Computed values

Calculations on Nb<sub>Ta</sub> (site 3 of 3) in HfTa<sub>3</sub>C<sub>3</sub> (No. 160) (1-in-12 replacement) with r2SCAN yield an a-axis length of 3.161 Å, a c-axis lattice parameter of 30.80 Å, a mean distance between the dopant and its 3 nearest neighbours of 2.197 Å and an atomic volume change ΔΩ/Ω<sub>0</sub> of 0.112 %.